First-principles data

Fe2Sr2OS2H2 in I4/mmm, tetragonal; hybrid DFT (HSE06); Voigt–Reuss–Hill shear modulus: 40.58 GPa; VRH Young's modulus: 100.9 GPa; elastic modulus C11: 154.9 GPa; elastic modulus C12: 64.36 GPa; elastic modulus C13: 35.65 GPa; elastic modulus C33: 69.29 GPa
CdIn2S4 in I-4; PET-OMAD-S (machine-learned potential); Voigt–Reuss–Hill shear modulus: 16.71 GPa; VRH Young's modulus: 42.17 GPa; elastic modulus C11: 41.15 GPa; elastic modulus C12: 22.02 GPa; elastic modulus C13: 23.75 GPa; elastic modulus C33: 45.02 GPa